Relaxed structures from a DFT study of N on O's site near the interface of Al2O3 on Al0.25Ga0.75N(0001)

They can include metastable forms and reference structures, such as a clean host or a free molecule. Learned potentials proposed many of the starting structures, and made any amorphous part.

A periodic cell (Al71Ga56H4N76O78, charge -1), relaxed in r2SCAN:
285
Lattice="11.4785 0 0 -0.4415 11.47 0 -0.3357 -0.4538 23.5157" pbc="T T T"
N 3.477 0.94 0.017
N 5.573 3.26 0.012
N 2.521 4.043 0.131
N 0.792 10.144 0.092
N 0.331 1.725 0.213
N 8.69 2.429 0.172
N 10.934 4.833 0.169
N 6.507 0.213 0.338
N 4.691 6.328 0.259
N 1.721 7.123 0.305
N 6.882 8.666 0.295
N 3.904 9.389 0.316
N 7.818 5.564 0.414
N 10.058 7.888 0.395
N 9.091 10.951 0.351
Al 5.164 1.53 0.712
Ga 2.158 2.224 0.723
Ga 7.351 3.785 0.699
Ga 10.432 3.045 0.758
Ga 4.313 4.504 0.79
Ga 1.205 5.289 0.824
Ga 2.54 10.693 0.793
Ga 10.93 11.382 0.82
Al 8.261 0.76 0.894
Ga 9.555 6.04 0.867
Ga 6.518 6.809 0.869
Al 3.468 7.616 0.882
Ga 0.359 8.405 0.897
Ga 8.662 9.128 0.944
Al 5.621 9.906 0.92
N 5.15 1.436 2.673
N 2.134 2.202 2.707
N 10.496 2.998 2.725
N 7.374 3.726 2.744
N 8.223 0.706 2.779
N 4.301 4.521 2.753
N 1.233 5.335 2.781
N 9.63 6.055 2.841
N 6.477 6.861 2.829
N 3.374 7.596 2.767
N 0.389 8.347 2.834
N 5.63 9.943 2.796
N 2.53 10.713 2.752
N 10.929 11.403 2.767
N 8.71 9.121 2.859
Al 3.429 0.974 3.344
Ga 5.624 3.224 3.344
Ga 7.817 5.531 3.322
Al 6.482 0.232 3.357
Ga 0.346 1.731 3.358
Ga 8.718 2.5 3.373
Ga 2.534 4.005 3.353
Ga 10.942 4.771 3.402
Ga 4.724 6.316 3.388
Al 1.665 7.073 3.4
Ga 10.061 7.84 3.417
Ga 6.929 8.627 3.443
Ga 3.843 9.401 3.371
Ga 0.791 10.156 3.417
Ga 9.145 10.923 3.409
N 6.507 0.207 5.259
N 3.395 0.919 5.265
N 0.303 1.739 5.322
N 8.778 2.491 5.338
N 5.627 3.233 5.305
N 2.531 3.994 5.31
N 7.799 5.565 5.316
N 4.773 6.333 5.345
N 1.652 7.054 5.297
N 3.824 9.408 5.322
N 10.923 4.718 5.366
N 10.025 7.866 5.368
N 6.978 8.594 5.394
N 0.814 10.15 5.363
N 9.16 10.861 5.365
Ga 8.274 0.701 5.935
Ga 5.163 1.452 5.914
Ga 2.086 2.209 5.946
Ga 7.407 3.758 5.91
Ga 4.305 4.524 5.901
Ga 9.59 6.041 5.914
Al 6.522 6.823 5.907
Ga 3.415 7.601 5.931
Ga 0.337 8.347 5.95
Al 8.724 9.109 5.949
Ga 5.62 9.894 5.926
Al 2.539 10.654 5.933
Ga 11.376 -0.061 5.968
Al 10.497 2.973 5.956
Ga 1.212 5.271 5.961
N 4.264 4.502 7.841
N 6.528 6.817 7.802
N 8.748 9.109 7.845
N 2.56 10.614 7.831
N -0.066 -0.044 7.927
N 8.28 0.712 7.895
N 5.155 1.45 7.864
N 2.052 2.233 7.925
N 10.496 2.91 7.866
N 7.434 3.707 7.872
N 1.249 5.233 7.938
N 9.613 6.019 7.865
N 3.427 7.633 7.883
N 0.344 8.323 7.897
N 5.578 9.886 7.873
Ga 5.625 3.243 8.434
Ga 4.755 6.305 8.412
Ga 6.955 8.625 8.443
Ga 6.5 0.197 8.504
Ga 3.389 0.927 8.506
Al 0.327 1.692 8.54
Al 8.745 2.457 8.457
Al 2.57 3.972 8.476
Ga 10.901 4.726 8.5
Ga 7.835 5.53 8.46
Ga 1.675 7.06 8.509
Ga 10.052 7.798 8.504
Al 3.852 9.387 8.473
Ga 0.801 10.102 8.535
Ga 9.189 10.893 8.509
N 8.778 2.467 10.338
N 4.766 6.272 10.332
N 5.602 3.261 10.37
N 2.658 3.969 10.381
N 7.809 5.533 10.41
N 6.933 8.695 10.379
N 3.858 9.412 10.366
N 6.467 0.199 10.465
N 3.365 0.879 10.471
N 0.303 1.672 10.483
N 10.877 4.692 10.473
N 1.696 7.025 10.481
N 10.06 7.755 10.45
N 0.847 10.039 10.497
N 9.21 10.881 10.458
Ga 7.403 3.712 10.904
Ga 1.24 5.192 10.871
Ga 5.125 1.498 11.006
Ga 2.084 2.218 11.047
Al 10.462 2.922 11.03
Al 4.385 4.552 10.975
Ga 6.501 6.859 10.953
Ga 3.497 7.596 10.965
Ga 8.743 9.1 11
Al 5.594 9.905 10.997
Ga 8.281 0.69 11.058
Ga 0.338 8.249 11.137
Al 2.551 10.588 11.097
Ga -0.061 -0.193 11.186
Ga 9.541 6.002 11.159
H 8.322 0.731 12.593
O 7.331 3.324 12.725
O 4.759 4.733 12.736
O 1.198 4.956 12.693
O 6.599 7.325 12.72
O 5.336 9.911 12.735
O 4.745 1.948 12.829
O 10.418 2.929 12.849
O 3.895 7.476 12.762
O 9.067 8.931 12.817
O 2.583 10.742 12.886
O 1.872 2.379 12.96
O 9.006 6.082 12.986
O 0.239 7.835 13.032
O -0.248 10.682 12.982
Al 8.161 7.612 13.547
Al 5.692 3.319 13.601
Al 0.522 3.541 13.645
Al 8.759 2.774 13.707
Al 5.331 8.294 13.695
Al 4.02 6.024 13.769
Al 0.854 6.333 13.759
Al 4.152 10.74 13.848
Al 3.315 2.091 13.947
Al 10.579 9.135 13.943
Al 1.155 11.09 14.164
O -0.344 5.266 14.533
O 8.723 1.224 14.625
O 2.433 6.153 14.604
O 6.98 8.537 14.743
O 5.587 0.353 14.842
O 4.131 3.461 14.777
Al 9.355 5.651 14.761
O 5.112 6.757 14.909
O 4.243 9.29 14.86
O 3.152 0.603 14.953
O 0.488 0.763 15.034
O 6.698 2.823 15.045
O 9.009 3.911 14.976
O 9.633 7.561 14.954
O 0.765 9.594 15.105
O 9.502 10.149 15.107
Al 10.214 0.399 15.234
O 0.921 3.313 15.367
Al 7.086 1.028 15.466
O 7.533 5.812 15.507
Al 8.029 9.505 15.834
Al 6.528 7.206 16.004
Al 7.501 4.072 16.105
Al -0.049 4.704 16.286
Al 4.565 0.711 16.373
Al 2.377 6.348 16.369
O 7.303 10.96 16.423
Al 0.594 1.893 16.537
Al 4.272 3.809 16.495
Al 4.05 9.018 16.553
O 9.789 5.641 16.715
O 2.544 8.082 16.72
O 10.364 1.222 16.755
O 0.737 6.18 16.759
Al 1.006 9.07 16.764
Al 9.68 7.433 16.876
O 8.015 8.121 16.948
O 6.194 1.272 17.081
O 3.831 2.217 17.106
O 5.877 4.329 17.07
O 3.197 5.038 17.198
O 5.336 7.95 17.206
O 10.813 8.758 17.273
O 3.962 10.634 17.314
O -0.156 3.374 17.506
O 8.536 3.603 17.557
Al 9.651 2.303 17.927
Al 7.199 0.191 17.974
O 1.563 1.276 17.959
Al 9.162 5.16 18.382
O 1.559 9.771 18.361
O 8.526 1.047 18.65
Al 3.255 2.196 18.787
Al 5.803 4.486 18.838
O 9.714 7.059 18.789
Al 5.056 7.557 18.925
Al 10.278 9.191 18.943
Al 1.523 -0.11 19.092
O 7.482 5.171 19.136
O 4.589 5.872 19.114
O 5.931 10.556 19.087
O 2.113 3.568 19.189
Al 2.895 5.207 19.227
O 8.682 9.944 19.239
Al 4.105 10.528 19.245
O -0.632 10.893 19.169
Al 0.275 3.37 19.34
O 1.658 6.542 19.338
O 3.721 8.698 19.275
O 10.637 2.003 19.426
O 10.676 4.844 19.362
O 3.419 0.506 19.474
O 4.803 3.176 19.501
Al 1.918 8.344 19.543
Al 9.867 0.372 19.607
Al -0.223 6.547 19.69
Al 7.128 9.401 19.741
N 6.521 7.729 19.945
O 0.078 8.394 19.944
Al 7.151 6.072 20.567
O 1.574 -0.32 21.015
O 6.686 1.965 21.222
O 0.562 3.599 21.207
O 3.081 5.056 21.166
O 3.96 10.535 21.214
O 9.307 0.523 21.309
O 5.859 4.957 21.267
O 3.408 2.24 21.411
Al 5.273 2.928 21.38
O 9.111 3.57 21.363
O 10.761 6.253 21.439
O 1.992 8.605 21.364
Al 3.182 0.417 21.538
O 7.192 9.737 21.516
O 4.724 7.623 21.728
O 10.033 9.216 21.673
Al 0.442 9.561 21.654
Al 8.324 2.081 21.758
Al 2.244 3.587 21.76
Al 10.538 4.423 21.777
O 8.031 6.972 21.774
Al 4.456 5.868 21.919
Al 6.541 8.128 21.924
Al 3.595 8.965 21.967
Al 8.725 10.407 22.042
Al 9.669 7.47 22.091
H -0.028 1.249 22.706
H 6.217 -0.272 22.828
H 1.347 6.693 22.8

A periodic cell (Al71Ga56H4N76O78, charge -1), relaxed in r2SCAN:
285
Lattice="11.4785 0 0 -0.4415 11.47 0 -0.3357 -0.4538 23.5157" pbc="T T T"
N 3.49 0.884 0.016
N 5.576 3.167 0.048
N 2.529 3.993 0.126
N 10.952 4.795 0.112
N 7.838 5.473 0.085
N 0.806 10.092 0.066
N 0.357 1.68 0.199
N 8.724 2.392 0.161
N 4.708 6.271 0.215
N 6.922 8.579 0.165
N 6.537 0.157 0.317
N 1.738 7.079 0.279
N 10.054 7.842 0.341
N 3.94 9.33 0.26
N 9.123 10.92 0.333
Al 5.176 1.448 0.72
Ga 2.182 2.174 0.719
Ga 10.475 3.006 0.743
Ga 7.345 3.707 0.69
Ga 4.324 4.454 0.767
Ga 1.221 5.253 0.799
Ga 9.565 5.997 0.799
Ga 6.541 6.762 0.761
Al 3.492 7.568 0.836
Al 5.672 9.821 0.838
Ga 2.567 10.621 0.756
Ga 10.956 11.334 0.803
Al 8.286 0.709 0.875
Ga 0.361 8.354 0.852
Ga 8.657 9.085 0.878
N 5.168 1.384 2.672
N 2.15 2.163 2.7
N 10.514 2.966 2.703
N 7.394 3.716 2.696
N 4.312 4.48 2.733
N 6.52 6.792 2.732
N 3.396 7.553 2.731
N 5.659 9.885 2.738
N 2.549 10.665 2.724
N 8.238 0.676 2.759
N 1.237 5.3 2.757
N 9.61 6.007 2.763
N 0.396 8.303 2.797
N 8.722 9.085 2.807
N 10.948 11.367 2.752
Al 6.5 0.174 3.329
Al 3.441 0.927 3.331
Ga 0.363 1.694 3.347
Ga 8.733 2.468 3.347
Ga 5.635 3.183 3.316
Ga 2.544 3.97 3.337
Ga 7.828 5.496 3.346
Ga 4.752 6.277 3.341
Ga 3.869 9.359 3.334
Ga 10.947 4.743 3.372
Al 1.682 7.04 3.369
Ga 10.066 7.803 3.367
Ga 6.95 8.572 3.391
Ga 0.808 10.112 3.392
Ga 9.161 10.883 3.38
N 6.519 0.172 5.234
N 3.403 0.891 5.251
N 0.311 1.717 5.31
N 8.784 2.47 5.311
N 5.643 3.207 5.279
N 2.541 3.97 5.294
N 10.926 4.7 5.337
N 7.809 5.538 5.308
N 4.794 6.309 5.305
N 1.664 7.03 5.27
N 10.033 7.833 5.326
N 6.988 8.556 5.349
N 3.838 9.382 5.292
N 0.825 10.122 5.341
N 9.171 10.833 5.339
Ga 8.284 0.674 5.916
Ga 5.175 1.423 5.895
Ga 2.097 2.186 5.938
Al 10.504 2.953 5.941
Ga 7.415 3.728 5.908
Ga 4.319 4.501 5.881
Ga 1.221 5.249 5.942
Ga 9.604 6.021 5.91
Al 6.529 6.801 5.899
Ga 3.429 7.576 5.905
Ga 0.345 8.321 5.926
Al 8.733 9.08 5.919
Ga 5.632 9.861 5.903
Al 2.551 10.626 5.917
Ga 11.387 -0.087 5.952
N 5.16 1.44 7.847
N 4.27 4.491 7.824
N 6.534 6.803 7.789
N 8.753 9.093 7.818
N 2.568 10.603 7.819
N -0.058 -0.055 7.913
N 8.285 0.701 7.878
N 2.058 2.223 7.918
N 10.499 2.9 7.854
N 7.44 3.695 7.865
N 1.251 5.221 7.921
N 9.618 6.008 7.855
N 3.433 7.62 7.86
N 0.347 8.311 7.877
N 5.585 9.871 7.854
Ga 5.629 3.231 8.43
Ga 4.759 6.295 8.404
Ga 6.962 8.615 8.432
Ga 6.502 0.187 8.495
Ga 3.396 0.917 8.505
Al 0.331 1.684 8.537
Al 8.749 2.443 8.457
Al 2.573 3.965 8.471
Ga 10.906 4.716 8.499
Ga 7.84 5.52 8.46
Ga 1.679 7.05 8.496
Ga 10.057 7.788 8.498
Al 3.857 9.375 8.462
Ga 0.808 10.09 8.527
Ga 9.194 10.879 8.492
N 8.778 2.462 10.341
N 4.768 6.275 10.323
N 5.604 3.267 10.367
N 2.655 3.976 10.38
N 7.812 5.533 10.409
N 10.061 7.756 10.445
N 6.936 8.697 10.366
N 3.855 9.413 10.358
N 9.214 10.879 10.438
N 6.46 0.202 10.457
N 3.367 0.887 10.476
N 0.304 1.679 10.487
N 10.876 4.694 10.471
N 1.693 7.028 10.469
N 0.85 10.042 10.492
Ga 7.405 3.711 10.909
Ga 1.236 5.199 10.879
Ga 5.124 1.511 11.025
Al 10.459 2.927 11.041
Al 4.384 4.559 10.977
Ga 6.503 6.863 10.953
Ga 3.495 7.596 10.963
Ga 8.746 9.103 10.996
Al 5.593 9.906 10.989
Ga 8.28 0.679 11.06
Ga 2.084 2.227 11.064
Ga 0.339 8.254 11.138
Al 2.552 10.595 11.106
Ga -0.061 -0.188 11.18
Ga 9.539 6.007 11.172
H 8.309 0.675 12.593
O 7.335 3.358 12.739
O 4.744 4.76 12.735
O 1.175 4.994 12.707
O 6.601 7.349 12.713
O 5.328 9.913 12.726
O 4.734 2.02 12.842
O 3.874 7.481 12.762
O 9.068 8.955 12.814
O 10.407 2.976 12.863
O 2.584 10.776 12.898
O 1.871 2.429 12.982
O 9.002 6.104 12.999
O 0.238 7.871 13.033
O -0.248 10.724 12.979
Al 5.691 3.384 13.624
Al 8.155 7.644 13.557
Al 8.759 2.851 13.744
Al 0.508 3.58 13.667
Al 5.321 8.296 13.697
Al 3.996 6.033 13.786
Al 0.843 6.374 13.777
Al 4.159 10.743 13.841
Al 3.317 2.167 13.984
Al 10.57 9.181 13.952
Al 1.138 11.148 14.178
O 8.695 1.28 14.611
O -0.357 5.33 14.569
O 2.415 6.172 14.635
O 6.965 8.571 14.742
O 5.561 0.402 14.816
O 4.15 3.538 14.832
Al 9.341 5.704 14.795
O 5.117 6.768 14.887
O 4.235 9.307 14.863
O 3.114 0.676 14.977
O 9.028 3.954 15.041
O 9.622 7.601 14.966
O 0.448 0.799 15.055
O 6.694 2.917 15.077
O 0.733 9.641 15.105
O 9.471 10.199 15.104
Al 10.172 0.45 15.255
Al 7.057 1.089 15.444
O 0.872 3.354 15.394
O 7.527 5.859 15.508
Al 7.999 9.555 15.841
Al 6.509 7.242 16.015
Al 7.499 4.148 16.177
Al -0.108 4.75 16.323
Al 4.532 0.757 16.362
Al 2.361 6.366 16.406
O 7.284 11.027 16.42
Al 0.563 1.936 16.551
Al 4.35 3.874 16.58
Al 4.022 9.035 16.563
O 2.5 8.114 16.709
O 10.315 1.304 16.767
O 9.755 5.691 16.79
O 0.733 6.175 16.829
Al 0.975 9.114 16.765
Al 9.65 7.473 16.91
O 7.997 8.169 16.947
O 6.165 1.352 17.037
O 3.824 2.272 17.122
O 5.93 4.433 17.222
O 5.278 7.929 17.181
O 3.245 5.109 17.261
O 10.787 8.799 17.292
O 3.962 10.67 17.295
O -0.188 3.427 17.547
O 8.502 3.716 17.646
Al 7.171 0.306 17.954
O 1.525 1.326 17.975
Al 9.618 2.399 17.951
O 1.554 9.814 18.341
Al 9.07 5.255 18.565
O 8.493 1.143 18.655
Al 3.284 2.235 18.81
O 9.728 7.094 18.839
Al 5.109 7.584 18.945
Al 10.264 9.247 18.968
Al 1.531 -0.077 19.089
Al 5.878 4.57 19.058
O 5.907 10.76 19.116
O 2.112 3.59 19.205
Al 2.909 5.231 19.241
O 3.721 8.73 19.233
O 8.681 10.075 19.227
Al 4.11 10.558 19.229
O -0.625 10.949 19.17
Al 0.285 3.369 19.336
O 4.605 5.903 19.283
O 1.665 6.565 19.34
O 3.401 0.522 19.468
O 10.571 2.069 19.471
O 4.803 3.176 19.525
O 10.64 4.84 19.508
Al 1.942 8.374 19.51
Al 9.842 0.4 19.568
O 7.539 5.059 19.589
Al -0.19 6.585 19.691
Al 7.094 9.568 19.725
N 6.571 7.923 19.798
O 0.104 8.441 19.932
O 1.576 -0.339 21.018
O 6.717 1.989 21.238
O 0.547 3.519 21.22
O 3.021 5.036 21.18
O 3.97 10.524 21.199
O 9.325 0.547 21.307
O 2.029 8.589 21.338
O 3.404 2.2 21.429
Al 5.228 2.849 21.404
O 5.78 4.671 21.426
Al 3.179 0.371 21.542
O 8.941 3.754 21.487
Al 7.588 5.034 21.506
O 10.847 6.295 21.462
O 7.231 9.719 21.529
O 4.761 7.536 21.646
Al 6.632 7.969 21.645
O 10.03 9.196 21.633
Al 0.465 9.521 21.621
Al 10.593 4.468 21.7
O 8.065 6.785 21.671
Al 8.339 2.033 21.776
Al 2.236 3.549 21.756
Al 4.452 5.808 21.851
Al 3.659 8.908 21.899
Al 9.642 7.453 22.026
Al 8.744 10.399 22.019
H 0.011 1.202 22.693
H 6.246 -0.326 22.807
H 1.359 6.647 22.773

A periodic cell (Al71Ga56H4N76O78, charge +4, net moment 1 μB), relaxed in r2SCAN:
285
Lattice="11.4785 0 0 -0.4415 11.47 0 -0.3357 -0.4538 23.5157" pbc="T T T"
N 3.515 0.883 0.019
N 5.591 3.184 0.031
N 2.538 4.004 0.113
N 10.959 4.786 0.121
N 7.851 5.498 0.058
N 0.837 10.083 0.064
N 0.366 1.679 0.181
N 8.731 2.395 0.156
N 4.739 6.317 0.151
N 4.007 9.324 0.231
N 6.547 0.163 0.319
N 1.753 7.08 0.268
N 10.045 7.827 0.344
N 9.113 10.904 0.3
N 6.951 8.587 0.354
Al 5.187 1.464 0.731
Ga 2.192 2.175 0.71
Ga 10.486 2.996 0.748
Ga 7.36 3.713 0.686
Ga 4.329 4.479 0.74
Ga 2.596 10.617 0.749
Ga 1.231 5.258 0.8
Ga 9.583 5.989 0.822
Ga 6.541 6.723 0.839
Al 3.504 7.581 0.826
Ga 0.373 8.347 0.846
Ga 10.967 11.334 0.78
Al 8.296 0.712 0.874
Al 5.674 9.859 0.916
Ga 8.728 9.105 0.961
N 5.176 1.398 2.669
N 2.153 2.167 2.684
N 10.513 2.967 2.699
N 7.398 3.728 2.679
N 4.316 4.5 2.7
N 1.239 5.304 2.748
N 3.406 7.56 2.716
N 2.561 10.663 2.708
N 10.948 11.371 2.728
N 8.245 0.679 2.755
N 9.61 6.01 2.767
N 6.523 6.785 2.766
N 0.396 8.306 2.784
N 5.66 9.899 2.781
N 8.739 9.093 2.857
Al 6.507 0.192 3.35
Al 3.446 0.93 3.322
Ga 0.369 1.693 3.342
Ga 8.736 2.468 3.349
Ga 5.636 3.194 3.31
Ga 2.549 3.969 3.323
Ga 10.955 4.738 3.375
Ga 7.84 5.489 3.374
Ga 4.744 6.28 3.36
Al 1.687 7.044 3.362
Ga 10.083 7.798 3.392
Ga 6.955 8.579 3.415
Ga 3.868 9.361 3.352
Ga 0.812 10.116 3.378
Ga 9.174 10.902 3.403
N 6.513 0.186 5.243
N 3.396 0.902 5.237
N 0.302 1.727 5.299
N 8.77 2.48 5.306
N 5.635 3.22 5.266
N 2.533 3.98 5.273
N 10.916 4.708 5.329
N 7.806 5.544 5.316
N 4.781 6.316 5.309
N 1.651 7.038 5.258
N 10.027 7.837 5.334
N 3.828 9.389 5.294
N 0.814 10.132 5.324
N 9.164 10.849 5.347
N 6.979 8.566 5.36
Ga 11.38 -0.074 5.947
Ga 8.271 0.688 5.921
Ga 5.163 1.435 5.888
Ga 2.088 2.197 5.923
Al 10.491 2.965 5.938
Ga 7.403 3.737 5.913
Ga 4.303 4.508 5.875
Ga 1.206 5.259 5.929
Ga 9.598 6.031 5.919
Al 6.519 6.811 5.902
Ga 3.407 7.587 5.898
Ga 0.335 8.335 5.921
Al 8.725 9.093 5.921
Ga 5.619 9.875 5.906
Al 2.538 10.64 5.906
N 5.149 1.449 7.836
N 4.246 4.492 7.814
N 6.517 6.809 7.789
N 3.393 7.625 7.842
N 8.739 9.107 7.818
N 2.551 10.617 7.803
N -0.074 -0.039 7.904
N 8.264 0.712 7.878
N 2.046 2.236 7.9
N 10.477 2.919 7.851
N 7.425 3.709 7.868
N 1.219 5.227 7.902
N 9.598 6.023 7.862
N 0.32 8.326 7.868
N 5.563 9.877 7.857
Al 8.732 2.45 8.449
Ga 5.614 3.235 8.411
Ga 4.726 6.304 8.355
Ga 6.949 8.623 8.408
Al 3.826 9.374 8.441
Ga 6.484 0.193 8.489
Ga 3.386 0.929 8.476
Al 0.318 1.706 8.503
Al 2.541 3.98 8.451
Ga 10.882 4.731 8.499
Ga 7.827 5.531 8.457
Ga 1.638 7.048 8.469
Ga 10.036 7.802 8.491
Ga 0.795 10.104 8.497
Ga 9.178 10.897 8.472
N 8.752 2.463 10.339
N 4.709 6.29 10.265
N 6.924 8.694 10.349
N 3.805 9.392 10.339
N 5.59 3.275 10.354
N 2.603 4.005 10.371
N 7.783 5.556 10.429
N 1.609 7.021 10.441
N 9.195 10.906 10.427
N 6.431 0.194 10.465
N 3.362 0.903 10.452
N 0.291 1.719 10.454
N 10.821 4.723 10.492
N 10.023 7.779 10.458
N 0.831 10.062 10.464
Ga 7.393 3.721 10.872
Al 4.346 4.574 10.897
Ga 1.179 5.208 10.904
Ga 6.427 6.867 10.861
Ga 3.403 7.566 10.905
Al 5.554 9.881 10.931
Ga 5.109 1.523 11.007
Ga 2.081 2.238 10.994
Al 10.432 2.943 11.004
Ga 8.723 9.138 10.953
Ga -0.064 -0.13 11.084
Ga 8.249 0.684 11.053
Ga 0.31 8.283 11.088
Al 2.534 10.614 11.072
Ga 9.491 6.048 11.194
H 8.273 0.683 12.592
O 4.697 4.768 12.641
O 7.379 3.425 12.74
O 3.558 7.283 12.73
O 6.356 7.334 12.651
O 5.242 9.76 12.659
O 1.062 5.008 12.771
O 8.987 8.988 12.832
O 4.771 2.097 12.858
O 1.91 2.424 12.936
O 10.418 2.978 12.852
O -0.201 10.86 12.902
O 2.603 10.856 12.87
O 8.878 6.259 13.134
O 0.141 7.97 13.054
Al 7.893 7.715 13.368
Al 5.715 3.514 13.478
Al 4.951 8.122 13.524
Al 0.559 3.452 13.592
Al 8.819 2.939 13.716
Al 10.618 9.404 13.729
Al 4.171 10.675 13.741
Al 3.709 5.77 13.803
Al 0.69 6.428 13.796
Al 3.356 2.273 13.955
Al 1.647 -0.156 14.133
O 8.641 1.347 14.626
O 5.575 0.326 14.688
O 10.925 5.629 14.725
O 2.202 6.194 14.735
O 3.927 3.827 14.776
O 4.897 6.647 14.752
O 4.154 9.234 14.775
O 0.443 0.97 14.922
O 7.069 8.34 14.869
O 3.133 0.83 14.985
Al 9.142 5.835 14.955
O 9.571 10.262 14.962
O 6.468 3.015 15.059
O 8.934 4.005 15.068
O 0.897 9.871 15.126
Al 10.198 0.51 15.165
Al 6.942 1.284 15.176
O 0.762 3.467 15.345
O 9.424 7.69 15.602
O 7.402 5.807 15.664
Al 8.404 9.199 15.748
Al 6.206 7.045 15.794
Al 7.414 4.093 16.236
Al 4.572 0.726 16.28
Al -0.24 4.709 16.291
Al 0.563 1.974 16.517
Al 4.283 3.953 16.546
Al 2.198 6.419 16.48
Al 3.991 9.037 16.477
O 10.348 1.266 16.713
O 6.395 1.072 16.834
O 2.465 8.15 16.754
Al 1.108 9.375 16.779
O 0.528 6.252 16.941
O 7.581 10.128 16.912
O 9.675 5.563 16.956
O 3.996 2.281 17.075
Al 10.424 7.211 17.057
O 5.197 7.839 17.063
O 3.986 10.655 17.224
O 5.861 4.433 17.261
O 3.158 5.171 17.291
O -0.483 8.895 17.319
O -0.2 3.401 17.539
O 8.41 3.538 17.674
Al 7.336 -0.02 17.773
O 1.582 1.337 17.904
Al 9.579 2.253 17.928
O 7.52 7.38 18.197
O 1.708 9.891 18.426
O 8.546 0.917 18.578
Al 9.049 5.023 18.571
Al 3.308 2.24 18.739
O 9.958 7.272 18.844
Al 4.958 7.507 18.776
Al 10.389 9.213 19
Al 1.576 -0.022 19.117
Al 5.883 4.492 19.095
N 6.844 7.86 19.105
O 5.915 10.661 19.076
O -0.57 10.958 19.147
O 2.108 3.572 19.182
O 3.819 8.729 19.237
Al 4.097 10.599 19.191
Al 0.263 3.358 19.328
Al 2.903 5.202 19.263
O 4.645 5.896 19.304
O 1.709 6.585 19.341
O 3.436 0.57 19.438
O 10.531 2.053 19.467
O 4.776 3.163 19.528
O 10.633 4.854 19.507
Al 2 8.404 19.547
O 8.804 9.954 19.458
Al 9.888 0.351 19.604
O 7.544 5.056 19.589
Al 7.157 9.654 19.732
Al -0.121 6.584 19.779
O 0.225 8.493 20.036
O 1.626 -0.33 21.028
O 6.72 1.99 21.215
O 0.556 3.525 21.201
O 3.049 5.053 21.162
O 4.023 10.559 21.156
O 9.269 0.497 21.303
Al 5.222 2.824 21.428
O 5.8 4.66 21.378
O 2.165 8.577 21.357
O 3.416 2.207 21.453
O 8.944 3.75 21.479
Al 7.594 5.013 21.53
O 10.828 6.275 21.488
O 5.026 7.599 21.467
O 7.181 9.543 21.474
Al 3.211 0.39 21.566
O 7.999 6.863 21.565
Al 0.546 9.513 21.645
Al 2.248 3.553 21.75
Al 10.6 4.441 21.731
O 10.056 9.159 21.677
Al 8.333 2.018 21.779
Al 4.507 5.828 21.794
Al 3.778 8.952 21.886
Al 9.645 7.451 22.039
Al 8.752 10.336 21.986
Al 6.689 7.96 22.071
H 0.025 1.207 22.674
H 6.218 -0.307 22.808
H 1.388 6.645 22.763
